First-principles data

ordered Sn0.0625Ge0.3125Si0.625 (P1) by DFT-PBEsol => formation energy from the elements 0.04 eV atom⁻¹
MoWSe4 (P-6m2) by rev-vdW-DF2 => formation energy from the elements -0.62 eV atom⁻¹
Cs3AuSe (P63/mmc) by DFT-r2SCAN => formation energy from the elements -0.72 eV atom⁻¹
PbAs2O2Te2 (R-3m) by rVV10 => formation energy from the elements -0.44 eV atom⁻¹
Ta5N6 (P63/mcm) by DFT (LDA) (remark: doubtful: it includes the strain energy of another functional's geometry) => formation energy from the elements -1.76 eV atom⁻¹
ordered Sn0.5Si0.5O2 (P-3m1) by DFT-PBE (remark: doubtful) => formation energy from the elements -1.82 eV atom⁻¹
BaTaAu4Al4 (P4mm) by DFT (LDA) (remark: doubtful: it includes the strain energy of another functional's geometry) => formation energy from the elements -0.29 eV atom⁻¹
LiGaAsCl (I212121) by MACE-MPA-0 (machine-learned potential) => formation energy from the elements -0.81 eV atom⁻¹